DFT results

At the r2SCAN+rVV10 level, a surface Si atom (bonded to 3 N, and to N of the adsorbate; 0.3 Å below the adsorbate-free surface's top heavy atom; one of 3 alike) beside intact adsorbed W(NtBu)2(NMe2)2 on bare β-Si3N4(0001) (coverage 0.67 per nm²) (remark: the surface is metastable, as it has a lower form; partly dissociated, with a bond stretched by over 18%) shows a shortest bond length Si-N of 1.67 Å, a longest bond length Si-N of 1.79 Å and a bond length Si-N (to the adsorbate) of 1.79 Å.